First-principles data

GaN(0001) with three OH and one H$_{2}$O per four surface Ga atoms (one adsorbate on each), band of the Ga-O stretch of OH bonded to Ga (mixed with the torsion of OH bonded to Ga; motion of the slab's own bonds; 10 modes per cell), 1.0 nm² cell | rev-vdW-DF2 (remark: not checked against measurements; the slab has an unscreened polarization field) | infrared intensity per cell for polarization perpendicular to the surface 130 km/mol
Si(111), with one CH3 on each top Si atom, band of the symmetric C-H stretch of CH3 bonded to Si (9 modes per cell), 1.2 nm² cell | rev-vdW-DF2 (remark: not checked against measurements) | infrared intensity per cell for polarization perpendicular to the surface 22 km/mol
hydroxylated α-cristobalite SiO$_{2}$(101) (single silanols, 4.9 OH/nm²), band of the antisymmetric Mo-Cl stretch of Cl bonded to Mo (the higher in wavenumber of 2 such; one mode per cell) at the reacting site before the step O-MoCl4* + H2O + H2O → O-MoCl3(OH)* + HCl + H2O (earlier: MoCl5 binds at O-H and loses Cl as HCl), 1.6 nm² cell | rev-vdW-DF2 (remark: not checked against measurements) | infrared intensity per cell for polarization perpendicular to the surface 0.3 km/mol
otherwise H-covered 4H-SiC(11-20), band of the Si-H stretch of SiH3 bonded to C (the higher in wavenumber of 2 such; one mode per cell) at the reacting site after the step SiH4(g) → SiH3* + H* (at two bonded surface atoms (bare Si and bare C)), 1.1 nm² cell | rev-vdW-DF2 (remark: not checked against measurements; the product may have lower forms) | infrared intensity per cell for polarization perpendicular to the surface 13 km/mol
β-Si$_{3}$N$_{4}$(0001) with surface densities of 6.0 nm⁻² for NH$_{2}$ and 6.0 nm⁻² for NH, band of the C-O stretch of CO bonded to Mo (the lower in wavenumber of 2 such; 4 modes per cell) at the reacting site after the step Mo(CO)6 → Mo(CO)5* + CO, 1.5 nm² cell | PBEsol (remark: not checked against measurements; the product may have lower forms) | infrared intensity per cell for polarization perpendicular to the surface 550 km/mol
clean Ru(0001), band of the umbrella of CH3 bonded to O (one mode per cell) at the reacting site before the step OMe* + H* → MeOH (earlier: MeOH dissociates at a bond to H), 1.0 nm² cell | r2SCAN+rVV10 (remark: not checked against measurements) | infrared intensity per cell for polarization perpendicular to the surface 0.5 km/mol
hydroxyl-terminated α-Al$_{2}$O$_{3}$(0001) (15.3 μ-OH/nm²), band of the O-H stretch of OH bonded to two Al (the lower in wavenumber of 2 such; one mode per cell) at the reacting site before the step O-H* + MoCl5 → O-MoCl4* + HCl, 1.4 nm² cell | r2SCAN+rVV10 (remark: not checked against measurements) | infrared intensity per cell for polarization perpendicular to the surface 7.2 km/mol
clean W(110), band of the in-plane vibration of H bonded to three W (the lower in wavenumber of 2 such; 2 modes per cell) at the reacting site after the step H2 → H* + H* (H2 dissociates at a bond to H), 1.1 nm² cell | PBEsol (remark: not checked against measurements; the product may have lower forms) | infrared intensity per cell for polarization perpendicular to the surface 0.1 km/mol
hydroxylated m-HfO$_{2}$($\bar{1}$11) with 2.3 terminal and 2.3 bridging OH groups per nm², band of the skeletal bend at C bonded to two C and N (mixed with the Hf-N stretch of NH bonded to C and Hf; skeletal bend at Hf bonded to N and six O; the 4th highest in wavenumber of 4 such; one mode per cell) at the reacting site after the step OH* + aniline → NHPh* + H2O, 1.3 nm² cell | rev-vdW-DF2 (remark: not checked against measurements; the product may have lower forms; less sure, as it couples to atoms that were held) | infrared intensity per cell for polarization perpendicular to the surface 8.0 km/mol
AlN(10$\bar{1}$0) with all Al on-top sites singly occupied by NH$_{2}$ and all N on-top sites by H, band of the symmetric N-H stretch of hydrogen-bonded NH2 bonded to Al (one mode per cell) at the reacting site after the step N-H* + Hf(NMe2)4 → N-Hf(NMe2)3* + HNMe2, 0.9 nm² cell | PBEsol (remark: not checked against measurements; the product may have lower forms) | infrared intensity per cell for polarization perpendicular to the surface 1.6 km/mol
Ge(110) covered with hydrogen except at the reacting site, band of the Ge-H stretch of GeH bonded to three Ge (one mode per cell) at the reacting site after the step GeH3* → GeH* + H2(g) (at two bonded surface atoms (Ge-GeH3 and Ge-H)), 1.4 nm² cell | rev-vdW-DF2 (remark: not checked against measurements; the product may have lower forms) | infrared intensity per cell for polarization perpendicular to the surface 4.8 km/mol